First-principles data

With HSE06 on r2SCAN geometries, we obtain for an O atom (bonded to 1 In, 1 Ga and 2 Zn at 1.88 to 2.23 Å) in amorphous InGaZnO4 (defect-free, quenched sample 3) (remark: such values missed their lab check; a learned potential made the glass) a ¹⁷O quadrupole coupling C_Q (eQV_zz/h) of -2.99 MHz.